With PBE+D4, we obtain for a two-dimensional (2D) nanosheet of cadmium dichloride (CdCl2) (space group R-3m, no. 166) (2L) an ionization energy of 8.11 eV.

With PBEsol, we obtain for Hf2N2O (space group I4/mmm, no. 139) a volume of 17.2 Å³ per atom.

With HSE06@PBE, we obtain for the β-platinous iodide(001) surface (6.7 Å thick) a calculated smallest direct gap of 0.971 eV.

Calculations on a neutral Si vacancy (next to 3 Co and 1 Ni) in V2CoNiSi2 (space group R3m) (24-atom cell, from the pure elements) with LAK (remark: doubtful: it includes the strain energy of another functional's geometry) yield a formation energy of 2.71 eV.

Calculations on the ordered Ta0.25Nb0.75O2(010) surface (space group Cmmm, no. 65) (7.0 Å thick) with r2SCAN yield a mean distance to the nearest neighbour of 1.944 Å, a distance between the film's outermost nuclei of 6.518 Å and a shortest distance between two atoms of 1.878 Å.

With PBE, we obtain for the SnGe2C3(010) surface (space group Imm2, no. 44) (5.0 Å layer with hydrogen surface passivation) a calculated smallest direct gap of 2.694 eV.

Calculations on TiBiFeRuO6 (space group R3) with revPBE yield a density of states within about 0.4 eV of the Fermi level of 0.540 states/eV per atom, a spin polarisation near the Fermi level of -54.02 % and a largest spin moment on one atom of 3.432 μB.

Calculations on HfTaC2 (space group P4/mmm, no. 123) with PBEsol yield a bulk modulus of 300 GPa.

Calculations on the point defect P_S (next to 3 Cd and 1 Hg) in ordered Cd0.5Hg0.5S (space group R3m, no. 160) (1-in-14 replacement) with r2SCAN yield a substitution energy of 2.21 eV.

Calculations on In8AlGaP6As4 (space group P1) with r2SCAN (remark: doubtful: it includes the strain energy of another functional's geometry) yield an energy of mixing from In4GaP3As2 and In4AlP3As2 in the Cm structure of 0.165 meV/atom.

Calculations on the point defect Cu_Al^0 (next to 8 Al and 4 Cu) in Al2Cu (space group Pmmm, no. 47) (supercell size: 36 atoms) with PBEsol yield a density of states within about 0.4 eV of the Fermi level of 0.331 states/eV per atom.

With PET-OMAD-S (machine-learned potential), we obtain for the Ta2WMo2(100) surface (space group C2/m, no. 12) (6.5 Å thick) a surface energy of 3.17 J/m².